First-principles data

Ta2VFeCo2 (C2/m) by HSE06 hybrid DFT → speed of sound (shear waves, polycrystal) 2.765 km/s, Debye characteristic temperature from elastic data 394.5 K
Ag2HgSe2SiTe2 (Pc) by r2SCAN meta-GGA → speed of sound (shear waves, polycrystal) 1.295 km/s, Debye characteristic temperature from elastic data 142.5 K
AgCd3Nb6 (Amm2) by DFT (PBEsol) → speed of sound (shear waves, polycrystal) 2.349 km/s, Debye characteristic temperature from elastic data 297.9 K
CoRu5TaW (Immm) by PET-OMat-S (machine-learned potential) → speed of sound (shear waves, polycrystal) 3.160 km/s, Debye characteristic temperature from elastic data 433.4 K
Co3CuMo2 (R-3m) by DFT (PBEsol) → speed of sound (shear waves, polycrystal) 3.484 km/s, Debye characteristic temperature from elastic data 508.0 K
BaH4Pt (Immm) by DFT (PBEsol) → speed of sound (shear waves, polycrystal) 1.471 km/s, Debye characteristic temperature from elastic data 205.7 K
As2SSe2 (Immm) by DFT (PBEsol) → speed of sound (shear waves, polycrystal) 2.365 km/s, Debye characteristic temperature from elastic data 282.1 K
Al2B2GaP5 (Imm2) by DFT (PBEsol) → speed of sound (shear waves, polycrystal) 4.675 km/s, Debye characteristic temperature from elastic data 607.0 K
ordered Mg0.25Cd0.75Te0.75S0.25 (Cm) by PET-MAD-S 1.6 (machine-learned potential) → speed of sound (shear waves, polycrystal) 1.695 km/s, Debye characteristic temperature from elastic data 178.6 K
AlCu (Pmmn) by DFT (PBEsol) → speed of sound (shear waves, polycrystal) 2.978 km/s, Debye characteristic temperature from elastic data 419.9 K
AlAs4BGa2 (P3m1) by HSE06 hybrid DFT → speed of sound (shear waves, polycrystal) 3.283 km/s, Debye characteristic temperature from elastic data 395.5 K
ordered Sr0.75Ca1.25NF (Cm) by HSE06 hybrid DFT → speed of sound (shear waves, polycrystal) 3.170 km/s, Debye characteristic temperature from elastic data 407.5 K